Calculated properties

- O-site N near the a-Al2O3/a-InGa3Zn2O8 interface, 2.5 Å into the amorphous InGa3Zn2O8 from interface 1: DFT (r2SCAN) (remark: one site in one model; one charge is only metastable; the glass itself may hold the carrier; includes a wider rearrangement of the stack; an unsure charge correction; the same calculation in HSE06 missed its lab check) thermodynamic transition level ε(+5/+4) relative to the valence band maximum of amorphous InGa3Zn2O8 2.11 eV